First-principles data

a Si dangling bond (backed by one Ge, one O and one Si) near the interface of SiO2 on Si0.5Ge0.5(001) strained to Si (0.7 Å into the Si0.5Ge0.5 from interface 2, total charge 0, reaction: Si-H + HF → Si-F + H2) was studied in r2SCAN+rVV10 + transition-state theory with a kT/h prefactor (remark: one path at one site in one model; the products have a lower arrangement; not checked against measurements), where its log10 kr (s⁻¹, ZPE-corrected, T = 125 °C) equals -7.7 and its log10 kr (s⁻¹, ZPE-corrected, T = 400 °C) equals 0.9.
Within r2SCAN + transition-state theory with a kT/h prefactor, a threefold-coordinated Si atom (O_3≡Si•) near the interface of SiO2 on Si(001) (model 2) (2.6 Å into the amorphous SiO2 from interface 1, total charge +1, reaction: Si-H → bare Si + H on a nearby anion) (remark: one path at one site in one model; the products have a lower arrangement; the same calculation in HSE06 missed its lab check) is found to have a log10 kr (s⁻¹, ZPE-corrected, T = 125 °C) of 9.0 and a log10 kr (s⁻¹, ZPE-corrected, T = 400 °C) of 10.8.
Within RPBE + transition-state theory with a kT/h prefactor, an O vacancy near the interface of La-doped HfO2/SiO2 on Si(001) (4.8 Å into the amorphous HfO2 from interface 2, the first interface of SiO2 with HfO2, total charge 0, reaction: the O vacancy + H2 → 2 H on its cations) (remark: one path at one site in one model; not checked against measurements) is found to have a log10 kr (s⁻¹, ZPE-corrected, T = 125 °C) of -13.8 and a log10 kr (s⁻¹, ZPE-corrected, T = 400 °C) of -2.6.
a dangling bond on an As atom back-bonded to one As, one Ga and one In, near the interface between Al2O3 and In0.5Ga0.5As(001) terminated by As (1.4 Å into the In0.5Ga0.5As from interface 2, the lower As-terminated (001) face of In0.5Ga0.5As against Al2O3, total charge 0, reaction: As-H + H2O → As-OH + H2) was studied in RPBE + transition-state theory with a kT/h prefactor (remark: one path at one site in one model; an end point may not be fully relaxed; may include a change elsewhere in the stack; more than one step, with one saddle converged; not checked against measurements), where its log10 kr (s⁻¹, ZPE-corrected, T = 125 °C) equals 6.9 and its log10 kr (s⁻¹, ZPE-corrected, T = 400 °C) equals 9.6.
Within RPBE + transition-state theory with a kT/h prefactor, a two-Hf-backed O dangling-bond trap near the amorphous HfO2/single-layer MoS2 interface (1.2 Å into the amorphous HfO2 from interface 1, total charge 0, reaction: O-H → bare O + H on a nearby anion) (remark: one path at one site in one model; the products have a lower arrangement; not checked against measurements) is found to have a log10 kr (s⁻¹, ZPE-corrected, T = 125 °C) of 10.9 and a log10 kr (s⁻¹, ZPE-corrected, T = 400 °C) of 12.0.